Simulation summary

## underdense amorphous InGaZnO₄ of density 5.53 g/cm³, O atom (neighbours Zn at 1.96 Å (which has 4 O), Zn at 2.09 Å (4 O), In at 2.11 Å (5 O), In at 2.30 Å (5 O)), quenched structure 7, no defects, broadening of 1 eV, energy axis shifted so the ZnO peak matches experiment
LAK with a full core hole on r²SCAN geometries results
remark: such values missed their lab check; a learned potential made the glass
O K-edge absorption threshold (taken at a cross-section of 0.25 Mb): 531.66 eV
center of mass of the O K-edge XAS spectrum between 528 and 548 eV: 538.01 eV
photon energy of the 1st of 3 absorption maxima at the oxygen K edge: 534.1 eV
O K-edge photoabsorption peak location (no. 2 of 3): 537.4 eV
O K-edge photoabsorption peak location (no. 3 of 3): 545.1 eV

## amorphous In-Ga-Zn oxide (In:Ga:Zn = 3:2:1), O atom (neighbours Ga at 1.88 Å (which has 4 O), In at 2.13 Å (6 O), In at 2.26 Å (6 O)), defect-free, quenched sample 5, 1 eV broadening, energy scale calibrated to ZnO's measured peak
LAK with a full core hole on r²SCAN geometries results
remark: such values missed their lab check; a learned potential made the glass
O K-edge absorption threshold (taken at a cross-section of 0.25 Mb): 531.87 eV
center of mass of the O K-edge XAS spectrum between 528 and 548 eV: 537.95 eV
O K-edge XAS peak position (only peak): 534.1 eV

## amorphous In-Zn oxide (In:Zn = 1:2), mean spectrum of 8 random O atoms, defect-free, quenched sample 6, 1 eV broadening, energy scale calibrated to ZnO's measured peak
r²SCAN with a full core hole results
remark: such values missed their lab check; a learned potential made the glass
O K-edge absorption threshold (taken at a cross-section of 0.25 Mb): 531.69 eV
center of mass of the O K-edge XAS spectrum between 528 and 548 eV: 538.38 eV
photon energy of the 1st of 2 absorption maxima at the oxygen K edge: 533.8 eV
O K-edge photoabsorption peak location (no. 2 of 2): 537.5 eV

## amorphous gallium zinc oxide with an atomic Ga:Zn ratio of 1:5, O atom (neighbours Ga at 1.85 Å (which has 4 O), Zn at 1.88 Å (4 O), Zn at 1.91 Å (4 O)), quenched structure 2, no defects, broadening of 1 eV, energy axis shifted so the ZnO peak matches experiment
r²SCAN with a full core hole results
remark: such values missed their lab check; a learned potential made the glass
O K-edge absorption threshold (taken at a cross-section of 0.25 Mb): 532.05 eV
center of mass of the O K-edge XAS spectrum between 528 and 548 eV: 538.76 eV
photon energy of the 1st of 2 absorption maxima at the oxygen K edge: 535.2 eV
O K-edge photoabsorption peak location (no. 2 of 2): 542.7 eV

## amorphous indium gallium oxide with an atomic In:Ga ratio of 2:1, O atom (neighbours Ga at 1.92 Å (which has 5 O), In at 2.06 Å (6 O), In at 2.13 Å (6 O)), quenched structure 3, no defects, broadening of 1 eV, energy axis shifted so the ZnO peak matches experiment
r²SCAN with half a core hole results
remark: such values missed their lab check; a learned potential made the glass
O K-edge absorption threshold (taken at a cross-section of 0.25 Mb): 531.21 eV
center of mass of the O K-edge XAS spectrum between 528 and 548 eV: 539.22 eV
photon energy of the 1st of 2 absorption maxima at the oxygen K edge: 534.7 eV
O K-edge photoabsorption peak location (no. 2 of 2): 540.8 eV

## amorphous oxide with a metal composition of In:Ga:Zn = 2:1:1, O atom (neighbours Ga at 1.87 Å (which has 5 O), In at 2.08 Å (4 O), In at 2.21 Å (5 O); 1.61 Å from the defect) at an O vacancy (charge +2; the missing O was bonded to 2 In, 1 Ga and 1 Zn; nearest metals In at 2.1 Å, Ga at 2.4 Å, In at 2.7 Å, Zn at 2.7 Å and In at 3.5 Å), convolved with a 1 eV broadening function, energies calibrated on the observed peak of ZnO
r²SCAN with a full core hole results
remark: such values missed their lab check; a learned potential made the glass
O K-edge absorption threshold (taken at a cross-section of 0.25 Mb): 531.78 eV
center of mass of the O K-edge XAS spectrum between 528 and 548 eV: 538.57 eV
photon energy of the 1st of 3 absorption maxima at the oxygen K edge: 533.8 eV
O K-edge photoabsorption peak location (no. 2 of 3): 537.4 eV
O K-edge photoabsorption peak location (no. 3 of 3): 544.2 eV

## amorphous indium zinc oxide with an atomic In:Zn ratio of 5:1, O atom (neighbours In at 2.05 Å (which has 5 O), In at 2.08 Å (5 O), In at 2.09 Å (5 O)), quenched structure 4, no defects, broadening of 1 eV, energy axis shifted so the ZnO peak matches experiment
r²SCAN with half a core hole results
remark: such values missed their lab check; a learned potential made the glass
O K-edge absorption threshold (taken at a cross-section of 0.25 Mb): 531.44 eV
center of mass of the O K-edge XAS spectrum between 528 and 548 eV: 538.32 eV
photon energy of the 1st of 3 absorption maxima at the oxygen K edge: 533.8 eV
O K-edge photoabsorption peak location (no. 2 of 3): 535.8 eV
O K-edge photoabsorption peak location (no. 3 of 3): 544.5 eV

## amorphous gallium zinc oxide with an atomic Ga:Zn ratio of 2:1, O atom (neighbours Ga at 1.81 Å (which has 4 O), Zn at 1.93 Å (4 O), Zn at 1.95 Å (4 O)), quenched structure 7, no defects, broadening of 1 eV, energy axis shifted so the ZnO peak matches experiment
LAK with a full core hole on r²SCAN geometries results
remark: such values missed their lab check; a learned potential made the glass
O K-edge absorption threshold (taken at a cross-section of 0.25 Mb): 531.78 eV
center of mass of the O K-edge XAS spectrum between 528 and 548 eV: 538.74 eV
photon energy of the 1st of 2 absorption maxima at the oxygen K edge: 535.6 eV
O K-edge photoabsorption peak location (no. 2 of 2): 544.4 eV

## amorphous gallium zinc oxide with an atomic Ga:Zn ratio of 1:1, O atom (neighbours Ga at 1.81 Å (which has 4 O), Zn at 1.90 Å (4 O), Zn at 1.99 Å (4 O)), quenched structure 6, no defects, broadening of 1 eV, energy axis shifted so the ZnO peak matches experiment
r²SCAN with a full core hole results
remark: such values missed their lab check; a learned potential made the glass
O K-edge absorption threshold (taken at a cross-section of 0.25 Mb): 532.32 eV
center of mass of the O K-edge XAS spectrum between 528 and 548 eV: 538.59 eV
photon energy of the 1st of 2 absorption maxima at the oxygen K edge: 535.3 eV
O K-edge photoabsorption peak location (no. 2 of 2): 545.6 eV

## amorphous In-Ga-Zn oxide (In:Ga:Zn = 2:1:3), O atom (neighbours Zn at 1.94 Å (which has 4 O), Ga at 2.01 Å (5 O), Zn at 2.12 Å (4 O), In at 2.33 Å (6 O); 3.14 Å from the defect) at an O vacancy (charge +2; the missing O was bonded to 2 Ga and 2 Zn; nearest metals Ga at 1.9 Å, Zn at 2.4 Å, Ga at 2.4 Å, Zn at 2.5 Å and Zn at 3.6 Å), 1 eV broadening, energy scale calibrated to ZnO's measured peak
LAK with a full core hole on r²SCAN geometries results
remark: such values missed their lab check; a learned potential made the glass; includes a lasting rearrangement of the glass
O K-edge absorption threshold (taken at a cross-section of 0.25 Mb): 531.73 eV
center of mass of the O K-edge XAS spectrum between 528 and 548 eV: 538.23 eV
photon energy of the 1st of 4 absorption maxima at the oxygen K edge: 533.3 eV
O K-edge photoabsorption peak location (no. 2 of 4): 535.9 eV
O K-edge photoabsorption peak location (no. 3 of 4): 538.8 eV
X-ray absorption peak energy E_p (O K edge, 4th of 4 peaks): 544.3 eV

## amorphous indium gallium oxide with an atomic In:Ga ratio of 1:2, O atom (neighbours Ga at 1.88 Å (which has 5 O), Ga at 2.08 Å (5 O), In at 2.17 Å (5 O), In at 2.34 Å (5 O); 1.56 Å from the defect) at an O vacancy (charge +2; the missing O was bonded to 2 In and 1 Ga; nearest metals Ga at 2.0 Å, In at 2.1 Å, In at 2.5 Å, In at 3.0 Å and In at 3.2 Å), convolved with a 1 eV broadening function, energies calibrated on the observed peak of ZnO
r²SCAN with a full core hole results
remark: such values missed their lab check; a learned potential made the glass
O K-edge absorption threshold (taken at a cross-section of 0.25 Mb): 532.28 eV
center of mass of the O K-edge XAS spectrum between 528 and 548 eV: 538.45 eV
photon energy of the 1st of 3 absorption maxima at the oxygen K edge: 535.2 eV
O K-edge photoabsorption peak location (no. 2 of 3): 538.7 eV
O K-edge photoabsorption peak location (no. 3 of 3): 544.8 eV

## amorphous In-Zn oxide (In:Zn = 2:1), O atom (neighbours Zn at 1.88 Å (which has 4 O), Zn at 2.01 Å (5 O), In at 2.12 Å (6 O); 2.95 Å from the defect) at an O vacancy (charge +2; the missing O was bonded to 2 In and 1 Zn; nearest metals In at 2.1 Å, Zn at 2.4 Å, In at 3.0 Å, Zn at 3.0 Å and In at 3.2 Å), 1 eV broadening, energy scale calibrated to ZnO's measured peak
r²SCAN with half a core hole results
remark: such values missed their lab check; a learned potential made the glass; includes a lasting rearrangement of the glass
O K-edge absorption threshold (taken at a cross-section of 0.25 Mb): 530.84 eV
center of mass of the O K-edge XAS spectrum between 528 and 548 eV: 538.57 eV
photon energy of the 1st of 4 absorption maxima at the oxygen K edge: 534.1 eV
O K-edge photoabsorption peak location (no. 2 of 4): 536.6 eV
O K-edge photoabsorption peak location (no. 3 of 4): 539.0 eV
X-ray absorption peak energy E_p (O K edge, 4th of 4 peaks): 544.4 eV